Computed values

When N1 Nb3 O2 (space group P4/mmm) is calculated with HSE06, the calculated band gap is 0.00 eV.

When a (001) film of lanthanum cobalt germanide LaCoGe2 (thickness ≈ 8 Å, Cu substituted for the outermost Co) is calculated with HSE06, the calculated band gap is 0.00 eV.

When the (001) surface of Sc3GeTe2 (space group Fddd) (18.0 Å film) is calculated with HSE06, the calculated band gap is 0.00 eV.

We ran HSE06 on the (110) surface plane of V3Ir intermetallic (space group Fm-3m) (10.5 Å thin film) and found that its calculated band gap is 0.00 eV. Measurements on bulk V3Ir (A15, Pm-3n) find a band gap of 0 eV (a metal, no gap).

We ran PBEsol on Bi2 I1 O4 Sc1 (space group P4/mmm) and found that its calculated band gap is 1.62 eV.

When a (11-20) film of potassium ytterbium sulfide KYbS2 (thickness ≈ 8 Å, Cs substituted for the outermost K) is calculated with PBEsol (remark: doubtful), the calculated band gap is 0.00 eV.

When the (111) surface of Ba2OsH6 (space group Fm-3m) (9.2 Å film) is calculated with PBEsol, the calculated band gap is 1.70 eV.

We ran r2SCAN+SOC on the (10-11) surface plane of RuNi2Cu2 intermetallic (space group R-3m) (8.8 Å thin film) and found that its calculated band gap is 0.00 eV.

When a sheet of InBr3 (space group C2/m) (1 layer) is calculated with HSE06+D3, the calculated band gap is 4.24 eV.

When the (110) Ge1 I3 In1 surface (space group Cmcm) (12.4 Å thin film) is calculated with LDA (remark: doubtful: the cells may differ in a second way, such as a distortion that only some of them made, so their differences needn't come from the stated change), the calculated band gap is 1.72 eV.

We ran LDA on a sheet of In1 Si1 Te3 (space group C2/m) (2L) and found that its calculated band gap is 0.63 eV.

When Br4 Cs1 F4 Rb3 (space group Amm2) is calculated with mBEEF, the calculated band gap is 3.09 eV.

We ran PBEsol on the (010) As4 B1 Ga2 In1 surface (space group Cm) (7.8 Å thin film) and found that its calculated band gap is 0.82 eV.

We ran HSE06 on the (110) surface plane of YPtPdIn intermetallic (space group F-43m) (11.8 Å thin film) and found that its calculated band gap is 0.00 eV.

We ran r2SCAN+D3(BJ)-ATM on the (100) surface of ZrRuPdGa (space group I-4m2) (6.3 Å film) and found that its calculated band gap is 0.00 eV.

When the (11-20) surface of Mg4SeTe3 (space group R3m) (8.9 Å film) is calculated with HSEsol, the calculated band gap is 3.28 eV.